[r2SCAN+rVV10] LiMnI4 in P2/m: average volume per atom = 32 Å^3/atom
[HSE06] Ba6Y2Ga4O15 in P2/c: formation energy per atom = -2.7 eV/atom
[r2SCANh] AgCu7In8Te16 in I-4: average volume per atom = 31 Å^3/atom
[r2SCAN] TbCu3Te3 in R-3 (remark: 4f moments left out): magnetic moment = 0.0 μB per atom